Computed values

crystal & space group & system & theory & remark & common logarithm of the equilibrium N-to-host atom ratio in solid solution at 100 °C & common logarithm of the equilibrium N-to-host atom ratio in solid solution at 400 °C & common logarithm of the equilibrium N-to-host atom ratio in solid solution at 800 °C \\
\hline
tetragonal tungsten disilicide & I4/mmm & N interstitial (N$_{i}$), under 1 bar each of NH3 and H2, if no compound forms & PBEsol on rescaled r2SCAN geometries & not checked against measurements & -48.0 & -26.1 & -15.8 \\